crystal, symmetry, system, theory, remark, average distance from each atom to its closest neighbor [Å], (001) out-of-plane strain [%]
Cr3Ir, Pm-3n, +1.5% biaxial strain in the (001) plane, DFT-r2SCAN, doubtful, 2.349, -1.247